DFT results

At the r2SCAN level, SnCdSeBr2 (space group Cmcm, #63) shows a computed minimum vertical gap between the valence and conduction bands of 2.49 eV.
At the r2SCAN+rVV10 level, Cu2MoTe4 (space group I-42m) shows a heat of formation of -0.12 eV atom⁻¹.
At the r2SCAN+rVV10 level, K4CuCl3 (space group Pm-3m) shows a m_e* of 0.75 m₀.
At the r2SCAN+rVV10 level, Na2O2 (space group P63/mmc) shows a density of 2.70 g/cm3, a formation energy with respect to competing phases of 15 meV/atom and a cohesive energy E_c of 3.21 eV atom⁻¹. Experiment gives Na2O2 (hexagonal, P-62m) a density of 2.6 g/cm³.
According to r2SCAN+rVV10, CuRb3Si4 (space group Pmmn, #59) has a density of 2.99 g/cm3, a formation energy with respect to competing phases of -10 meV/atom and a cohesive energy E_c of 3.36 eV atom⁻¹.
At the a calculation of masses (PBEsol's bands fitted to HSE06's, with spin-orbit coupling) level, alpha-mercury(II) sulfide (carriers: electrons) shows a HSE06 electron effective mass along the lightest direction of 0.33 m₀, a maximum eigenvalue of the electron effective mass tensor at the HSE06 level of 0.63 m₀, an electron density-of-states effective mass (HSE06) of 0.54 m₀, an assured DOS mass m_d* for electrons from HSE06 of 0.54 m₀, a HSE06 conduction-band complexity factor of 1.2 and an assured HSE06 conduction-band complexity factor of 1.2.
At the r2SCAN with independent particles and HSE06's gap, at long wavelengths level, R-niobia shows a zero-frequency birefringence at the independent-particle level of 0.184 and a static refractive index in the independent-particle approximation of 2.12. As measured, Nb2O5 (B, C2/c) has a refractive index of 2.64 (at 632.8 nm).
According to r2SCAN, KBa3Ge4 (space group Pmm2) has an intrinsic resistivity at 300 K of 95.4 μΩ cm.
According to PBE, BiCsSe2 (space group C2/c, #15) has a magnetic moment of 0.00 Bohr magnetons per atom.
At the r2SCAN level, ScLiS2 (space group P-3m1, #164) shows a density of 2.67 g/cm3, a formation energy with respect to competing phases of 28 meV/atom and a cohesive energy E_c of 4.87 eV atom⁻¹.
At the r2SCAN+rVV10, for the best-conducting or the mean polarisation level, Zr2In2PbS4 (space group P-3m1, #164) (remark: above a zero of ε1 at 4.05 eV that is too damped to count) shows an energy of the first plasmon for the polarisation of highest conductivity or averaged over polarisations of 17.30 eV.
At the DD-r2SCANH level, NaLiCO3 (sodium lithium carbonate) (space group P-62m, #189) shows a computed band gap E_g of 9.30 eV.